Calculated properties

Within HSE06@PBE, Ba4Hf3ZrO10S2 in P4mm, tetragonal (+1% (001) biaxial strain) is found to have a calculated band gap of 3.5 eV.